Computed values

Co/Si-terminated CoSi₂(110) with adsorbed SiCl₃CH₃ was studied in rev-vdW-DF2, where its shortest bond from adsorbate Cl to surface Co equals 2.60 Å, its C-H bond length within the adsorbate equals 1.10 Å, its C-Si bond length within the adsorbate equals 1.84 Å and its longest Si-Cl bond length within the adsorbate equals 2.10 Å.